DFT results

Hf4BSe5 (C2/m) by r²SCAN → number of 5d electrons per hafnium atom in filled states 2.8, number of 2p electrons per boron atom in filled states 2.8, DOS-weighted average of E − E_F over occupied B 2p states -2.33 eV, number of 4p electrons per selenium atom in filled states 4.5, DOS-weighted average of E − E_F over occupied Se 4p states -3.35 eV
TbTiGe (I4/mmm) by r²SCAN → number of 5d electrons per terbium atom in filled states 2.2, DOS-weighted average of E − E_F over occupied Tb 5d states -1.84 eV, number of 3d electrons per titanium atom in filled states 2.8, DOS-weighted average of E − E_F over occupied Ti 3d states -1.45 eV, number of 4s electrons per germanium atom in filled states 1.4, DOS-weighted average of E − E_F over occupied Ge 4s states -8.57 eV
Na6HgF8 (Fm-3m) by r²SCAN → number of 5d electrons per mercury atom in filled states 9.9, barycentre of the filled part of the Hg 5d band referenced to the valence band edge E_v -3.99 eV, number of 2p electrons per fluorine atom in filled states 5.8, barycentre of the filled part of the F 2p band referenced to the valence band edge E_v -2.01 eV
CeFe4B4 (P42/n) by r²SCAN → number of 2p electrons per boron atom in filled states 2.6, DOS-weighted average of E − E_F over occupied B 2p states -3.99 eV
Ba2Pt5Ga4 (Fmmm) by r²SCAN → number of 5p electrons per barium atom in filled states 5.9, DOS-weighted average of E − E_F over occupied Ba 5p states -13.58 eV, number of 5d electrons per platinum atom in filled states 9.1, DOS-weighted average of E − E_F over occupied Pt 5d states -3.57 eV, number of 4s electrons per gallium atom in filled states 1.3, DOS-weighted average of E − E_F over occupied Ga 4s states -6.85 eV
NdNiSb2 (P4/nmm) by r²SCAN → number of 5d electrons per neodymium atom in filled states 2.3, DOS-weighted average of E − E_F over occupied Nd 5d states -2.61 eV, number of 3d electrons per nickel atom in filled states 9.0, DOS-weighted average of E − E_F over occupied Ni 3d states -1.75 eV, number of 5s electrons per antimony atom in filled states 1.6, DOS-weighted average of E − E_F over occupied Sb 5s states -9.66 eV
LaPO4 (I41/a) by r²SCAN → number of 5d electrons per lanthanum atom in filled states 1.0, barycentre of the filled part of the La 5d band referenced to the valence band edge E_v -3.43 eV, number of 4f electrons per lanthanum atom in filled states 0.2, barycentre of the filled part of the La 4f band referenced to the valence band edge E_v -2.21 eV, number of 3p electrons per phosphorus atom in filled states 1.0, barycentre of the filled part of the P 3p band referenced to the valence band edge E_v -4.95 eV
YbCuAl2 (R-3m) by r²SCAN → number of 3p electrons per aluminum atom in filled states 2.3, DOS-weighted average of E − E_F over occupied Al 3p states -3.18 eV
Pt2AuB (R3m) by r²SCAN → number of 5d electrons per platinum atom in filled states 8.9, DOS-weighted average of E − E_F over occupied Pt 5d states -3.88 eV, number of 5d electrons per gold atom in filled states 9.7, DOS-weighted average of E − E_F over occupied Au 5d states -3.99 eV, number of 2p electrons per boron atom in filled states 2.5, DOS-weighted average of E − E_F over occupied B 2p states -5.85 eV
Zr2BeP (P21/m) by r²SCAN → number of 4d electrons per zirconium atom in filled states 3.1, DOS-weighted average of E − E_F over occupied Zr 4d states -1.90 eV, number of 3p electrons per phosphorus atom in filled states 3.5, DOS-weighted average of E − E_F over occupied P 3p states -4.47 eV
Ta4CTe5 (C2/m) by r²SCAN → number of 5d electrons per tantalum atom in filled states 4.0, DOS-weighted average of E − E_F over occupied Ta 5d states -3.29 eV, number of 2p electrons per carbon atom in filled states 3.3, DOS-weighted average of E − E_F over occupied C 2p states -5.25 eV, number of 5s electrons per tellurium atom in filled states 1.8, DOS-weighted average of E − E_F over occupied Te 5s states -11.70 eV
KNa2PO3S (Cm) by r²SCAN → number of 3p electrons per potassium atom in filled states 6.0, barycentre of the filled part of the K 3p band referenced to the valence band edge E_v -12.32 eV, number of 3p electrons per phosphorus atom in filled states 1.4, barycentre of the filled part of the P 3p band referenced to the valence band edge E_v -5.38 eV, number of 2p electrons per oxygen atom in filled states 5.1, barycentre of the filled part of the O 2p band referenced to the valence band edge E_v -2.68 eV